DFT results

[DFT (r2SCAN)] cassiterite (SnO2), neutral missing O atom, 24-site supercell: calculated largest energy gap near the Fermi level = 1.251 eV, calculated energy gap between occupied and unoccupied states = 1.251 eV [observed: undoped SnO2 (rutile, P42/mnm): band gap = 3.6 eV (direct, low temperature)]
[DFT (PBE)] Al2Cu, slab cut parallel to the (100) plane, ~13 Å thick, outermost Cu replaced by Ru: work function Φ = 4.45 eV
[PBE0@PBE] BiSb3Se2Te4, free-standing 2D crystal: calculated largest energy gap near the Fermi level = 1.555 eV, calculated energy gap between occupied and unoccupied states = 1.555 eV
[PBEsol+D3(BJ)] monoclinic PbMg2IBr5 (Pm, #6) (remark: doubtful): average electron effective mass = 1.11 m_e
[PBE+D3(BJ)] CdZnTe2 (P3m1), (11-20) surface, 4.5 Å film: calculated minimum direct band gap = 2.378 eV
[Stillinger-Weber (force field)] Cd2HgZn2SeS4 (Cm): volume per atom = 23.5 Å³ per atom
[DFT (PBE)] (10-10)-oriented rhombohedral Ti2CN surface (R-3m, #166), 3.5 Å thick layer: surface energy per unit area = 2.66 J/m²
[revPBE+D3(BJ)] Si2CGe (R3m), (11-20) surface, 6.6 Å film: work function Φ = 4.40 eV